Crystal, Space group, Functional, Total magnetic moment per atom [Bohr magnetons per atom]
BaCe4S8, "C2/m, monoclinic", r2SCAN+rVV10, 0.00
NaFe4Mo5O20, "P-1, triclinic", r2SCAN+U, 0.00